Simulation summary

formula	theory	remark	reaction enthalpy at 298 K [eV]
the reaction MoH2(EtCp)2(g) + 2 (CH3)3CNH2(g) → Mo(s) + 2 CH3CN(g) + 9 C2H4(g)	ωB97M(2) with measured sublimation enthalpies	the same calculation in ωB97M-V missed its lab check	8.06
reaction RuCp2(g) + 25/3 O3(g) → Ru(s) + 10 CO2(g) + 5 H2O(g)	ωB97M(2) with measured sublimation enthalpies	the same calculation in ωB97M-V missed its lab check	-69.77